Computed values

Cs2TeSe3 in P213
functional: r²SCAN+rVV10
density: 4.92 g/cm³
energy above competing phases: 23 meV/atom
cohesive energy: 2.89 eV/atom

Zr₂PdC in Cmcm, No. 63
functional: DFT-PBEsol
density: 8.00 g/cm³
energy above competing phases: 43 meV/atom
states at Fermi level: 0.59 per eV per atom

KYZrO4 in Pbcm
functional: DFT (r2SCAN)
density: 4.44 g/cm³
energy above competing phases: 38 meV/atom
cohesive energy: 6.47 eV/atom

Na₂Co₅O₁₀ in P1̄, No. 2
functional: r²SCAN+U+rVV10
density: 4.48 g/cm³
energy above competing phases: 28 meV/atom

Cs2Na in P-3m1
functional: r²SCAN+rVV10
density: 1.77 g/cm³
energy above competing phases: 61 meV/atom
cohesive energy: 0.83 eV/atom
states at Fermi level: 0.64 per eV per atom

Ti2PSe2 in R-3m
functional: DFT-PBEsol
density: 5.14 g/cm³
states at Fermi level: 0.41 per eV per atom

Hf₂Ti₆C₃N₄ in P4₃32, No. 212
functional: DFT (r2SCAN)
density: 7.32 g/cm³
energy above competing phases: 51 meV/atom
cohesive energy: 7.02 eV/atom
states at Fermi level: 0.30 per eV per atom

Hf2NbSb2 in I4/mmm
functional: DFT (r2SCAN)
density: 10.52 g/cm³
cohesive energy: 5.34 eV/atom
states at Fermi level: 0.422 per eV per atom

V₁₇Fe₃Sb₁₆ in P2, No. 3
functional: DFT (r2SCAN)
density: 6.88 g/cm³
energy above competing phases: 98 meV/atom
cohesive energy: 3.88 eV/atom
states at Fermi level: 0.38 per eV per atom

Lu₂O₂Te in P2₁/m, No. 11
functional: DFT-PBEsol
density: 9.05 g/cm³
energy above competing phases: -97 meV/atom

Ba₃BN₃ in P4/mmm, No. 123
functional: DFT (r2SCAN)
density: 5.23 g/cm³
energy above competing phases: 8 meV/atom
cohesive energy: 4.81 eV/atom

LaAcCoAlO6 in R3, no spin
functional: DFT (r2SCAN)
density: 8.13 g/cm³
cohesive energy: 6.35 eV/atom